DFT results

r²SCAN gives HfTa2Fe9 [R-3m] (remark: metallic, and in good metals electrons carry most of the heat) a K/μ of 1.78, a longitudinal sound velocity of 5.44 km/s, a S-wave velocity VS of 3.08 km/s, an average sound velocity of 3.43 km/s, a Debye temperature TD of 429 K and a theoretical minimum κL of 1.1 W/m·K.

r2SCAN+rVV10 predicts that tetragonal AlAu₂GaSe₄ [I4̄] has a D_calc of 6.97 g/cm³.